When a (110)-oriented Fe5CoPt4 surface (space group No. 47) (6.5 Å thick) is calculated with optB88-vdW, the work function is 5.0 eV.

When a (100)-oriented LaAu2Ag2 surface (space group No. 139) (4.0 Å thick) is calculated with EV93, the work function is 3.5 eV.

We ran optB88-vdW on a (100) surface slab of CaZn2GaSi (with a thickness of about 8 Å, orientation given in the ordered crystal's own axes) and found that its work function is 3.8 eV.

We ran r2SCAN on a (001) surface slab of BaIr4In6 (about 10 Å thick, orientation given in the ordered crystal's axes, with aluminum in place of the outermost indium) and found that its work function is 3.8 eV.

When a (100)-oriented CeIr2Ge2 surface (space group No. 129) (4.2 Å thick) is calculated with PBEsol, the work function is 3.6 eV.

We ran PBEsol on a (0001)-oriented Y2Pd6B surface (space group No. 166) (4.6 Å thick) and found that its work function is 4.3 eV.

We ran r²SCAN+SOC on the (11-20) surface of RbCrSe2 (space group R3m) (3.8 Å film) and found that its work function is 3.5 eV.

We ran HSE06 on a (001)-oriented Ru2Rh3Pt4 surface (space group No. 12) (11.6 Å thick) and found that its work function is 5.4 eV.

When the (001) surface of LaRhSi2 (space group Cmcm) (6.3 Å film) is calculated with SOGGA, the work function is 3.8 eV.

When the (100) surface of ScNiAlN (space group P4/nmm) (9.9 Å film) is calculated with MS-B86bl, the work function is 3.5 eV.

We ran PBEsol on a (001)-oriented Y5Fe2 surface (space group No. 15) (10.3 Å thick) and found that its work function is 3.3 eV.

We ran r²SCAN+SOC on the (100) surface of PdAu6In2 (space group C2/m) (8.9 Å film) and found that its work function is 4.6 eV.